First-principles data

## Ta2NiIr (P4/mmm, tetragonal)
r²SCAN results
magnitude of CQ(Ni): 15.3 MHz
highest NQR transition frequency for Ni: 7.66 MHz

## Sc6NiGe2 (P-62m, hexagonal)
r²SCAN results
magnitude of CQ(Ge): 19.1 MHz
highest NQR transition frequency for Ge: 3.18 MHz

## Sc2Pd2Au (P4/mbm, tetragonal)
r²SCAN results
magnitude of CQ(Pd): 171 MHz
highest NQR transition frequency for Pd: 48.7 MHz

## SrCaB2O5 (Pbca)
r²SCAN results
magnitude of CQ(Ca): 1.31 MHz
highest NQR transition frequency for Ca: 0.272 MHz

## Ca3Cr2Ti3O12 (Ia-3d)
r²SCAN+U results
magnitude of CQ(Cr): 2.10 MHz
highest NQR transition frequency for Cr: 1.05 MHz
principal component of the electric field gradient at the titanium site: -4.88 ×10²¹ V/m²
quadrupole asymmetry parameter for titanium: 0.00
magnitude of CQ(Ti): 29.1 MHz
highest NQR transition frequency for Ti: 6.25 MHz

## Ca2LaCu2Ge2 (R-3m, rhombohedral)
r²SCAN+rVV10 results
magnitude of CQ(La): 12.5 MHz
highest NQR transition frequency for La: 2.69 MHz
principal component of the electric field gradient at the copper site: 8.06 ×10²¹ V/m²
quadrupole asymmetry parameter for copper: 0.00
magnitude of CQ(Cu): 42.9 MHz
highest NQR transition frequency for Cu: 21.4 MHz

## Zr4CoNiBi2 (Pm)
r²SCAN results
magnitude of CQ(Ni): 17.3 MHz
highest NQR transition frequency for Ni: 8.65 MHz

## CaZnOSe (Pnma)
r²SCAN results
magnitude of CQ(Zn): 20.0 MHz
highest NQR transition frequency for Zn: 5.79 MHz
principal component of the electric field gradient at the oxygen site: 5.66 ×10²¹ V/m²
quadrupole asymmetry parameter for oxygen: 0.68
magnitude of CQ(O): 3.50 MHz
highest NQR transition frequency for O: 0.977 MHz

## Th2RuPt3Si4 (P-4m2)
r²SCAN results
magnitude of CQ(Ru): 145 MHz
highest NQR transition frequency for Ru: 43.4 MHz

## BiCuSnSe3 (P21/m, monoclinic)
r²SCAN+rVV10 results
magnitude of CQ(Cu): 4.77 MHz
highest NQR transition frequency for Cu: 2.56 MHz
principal component of the electric field gradient at the tin site: 2.94 ×10²¹ V/m²
quadrupole asymmetry parameter for tin: 0.07

## zircon-type LaVO4
r²SCAN results
magnitude of CQ(V): 5.77 MHz
highest NQR transition frequency for V: 1.24 MHz
principal component of the electric field gradient at the oxygen site: 1.94 ×10²¹ V/m²
quadrupole asymmetry parameter for oxygen: 0.48
magnitude of CQ(O): 1.20 MHz
highest NQR transition frequency for O: 0.345 MHz

## La4AuGeN (Cmcm)
r²SCAN results
magnitude of CQ(N): 1.31 MHz
highest NQR transition frequency for N: 1.00 MHz

## C17H15BrO (P-1, triclinic)
r²SCAN+rVV10 results
magnitude of CQ(Br): 535 MHz
highest NQR transition frequency for Br: 268 MHz

## Gd2O2BrCl (P4mm, tetragonal)
r²SCAN+rVV10 results
magnitude of CQ(Br): 9.80 MHz
highest NQR transition frequency for Br: 4.90 MHz
principal component of the electric field gradient at the chlorine site: -3.61 ×10²¹ V/m²
quadrupole asymmetry parameter for chlorine: 0.00
magnitude of CQ(Cl): 7.13 MHz
highest NQR transition frequency for Cl: 3.56 MHz

## Sc2CuAu (P4/mmm)
r²SCAN results
magnitude of CQ(Cu): 5.48 MHz
highest NQR transition frequency for Cu: 2.74 MHz

## Sr2Ag3ZnSn4 (P-4m2)
r²SCAN results
magnitude of CQ(Zn): 5.16 MHz
highest NQR transition frequency for Zn: 1.55 MHz

## CaRuGe2 (P21/m, monoclinic)
r²SCAN results
magnitude of CQ(Ru): 36.3 MHz
highest NQR transition frequency for Ru: 10.0 MHz

## LaCuTa2O7Cl (P4/mmm, tetragonal)
r²SCAN results
magnitude of CQ(Cu): 52.8 MHz
highest NQR transition frequency for Cu: 26.4 MHz
principal component of the electric field gradient at the tantalum site: -7.19 ×10²¹ V/m²
quadrupole asymmetry parameter for tantalum: 0.00
magnitude of CQ(Ta): 551 MHz
highest NQR transition frequency for Ta: 118 MHz

## NaBaRh4P4 (Cmmm, orthorhombic)
r²SCAN results
magnitude of CQ(Ba): 35.9 MHz
highest NQR transition frequency for Ba: 18.4 MHz
principal component of the electric field gradient at the rhodium site: 2.57 ×10²¹ V/m²
quadrupole asymmetry parameter for rhodium: 0.67

## CsMgInCl6 (P312, trigonal)
r²SCAN+rVV10 results
magnitude of CQ(Mg): 0.052 MHz
highest NQR transition frequency for Mg: 0.016 MHz
principal component of the electric field gradient at the indium site: 0.22 ×10²¹ V/m²
quadrupole asymmetry parameter for indium: 0.00
magnitude of CQ(In): 4.17 MHz
highest NQR transition frequency for In: 0.695 MHz

## Ta2VAu2 (I4/mmm, tetragonal)
r²SCAN results
magnitude of CQ(V): 3.81 MHz
highest NQR transition frequency for V: 0.817 MHz

## SrCaOTe (P4/nmm, tetragonal)
r²SCAN results
magnitude of CQ(Ca): 5.76 MHz
highest NQR transition frequency for Ca: 1.23 MHz
principal component of the electric field gradient at the oxygen site: -1.80 ×10²¹ V/m²
quadrupole asymmetry parameter for oxygen: 0.00
magnitude of CQ(O): 1.11 MHz
highest NQR transition frequency for O: 0.334 MHz

## MnCuZn2 (P4/mmm, tetragonal)
r²SCAN results
magnitude of CQ(Cu): 7.67 MHz
highest NQR transition frequency for Cu: 3.83 MHz
principal component of the electric field gradient at the zinc site: -0.96 ×10²¹ V/m²
quadrupole asymmetry parameter for zinc: 0.00
magnitude of CQ(Zn): 2.82 MHz
highest NQR transition frequency for Zn: 0.847 MHz

## CuS3Br (Pmna)
r²SCAN results
magnitude of CQ(Br): 166 MHz
highest NQR transition frequency for Br: 83.4 MHz

## Y4InAlO (Cmcm, orthorhombic)
r²SCAN results
magnitude of CQ(Al): 2.63 MHz
highest NQR transition frequency for Al: 0.783 MHz
principal component of the electric field gradient at the oxygen site: 4.08 ×10²¹ V/m²
quadrupole asymmetry parameter for oxygen: 0.00
magnitude of CQ(O): 2.53 MHz
highest NQR transition frequency for O: 0.758 MHz

## SrRhAsO6 (P312, trigonal)
r²SCAN results
magnitude of CQ(O): 5.17 MHz
highest NQR transition frequency for O: 1.38 MHz

## BaPt2Zn3 (P6/mmm, hexagonal)
r²SCAN results
magnitude of CQ(Zn): 28.7 MHz
highest NQR transition frequency for Zn: 8.42 MHz

## Sr2MnInTe5 (Cmc21, orthorhombic)
r²SCAN+rVV10 results
magnitude of CQ(In): 111 MHz
highest NQR transition frequency for In: 17.1 MHz

## Pb2Cu(OH)2Br3 (I41/acd, tetragonal)
r²SCAN+rVV10 results
magnitude of CQ(H): 0.281 MHz
highest NQR transition frequency for H: 0.211 MHz

## Rb2CaCu2Cl6 (C2/m)
r²SCAN+rVV10 results
magnitude of CQ(Ca): 0.901 MHz
highest NQR transition frequency for Ca: 0.186 MHz
principal component of the electric field gradient at the copper site: 12.0 ×10²¹ V/m²
quadrupole asymmetry parameter for copper: 0.02
magnitude of CQ(Cu): 64.0 MHz
highest NQR transition frequency for Cu: 32.0 MHz

## Rb2Sr(SeO3)2 (R-3m)
r²SCAN results
magnitude of CQ(Sr): 36.0 MHz
highest NQR transition frequency for Sr: 6.00 MHz
principal component of the electric field gradient at the selenium site: -32.7 ×10²¹ V/m²
quadrupole asymmetry parameter for selenium: 0.00
principal component of the electric field gradient at the oxygen site: 13.6 ×10²¹ V/m²
quadrupole asymmetry parameter for oxygen: 0.14

## Ca2Au3AlGe4 (P-4m2, tetragonal)
r²SCAN results
magnitude of CQ(Al): 5.81 MHz
highest NQR transition frequency for Al: 1.74 MHz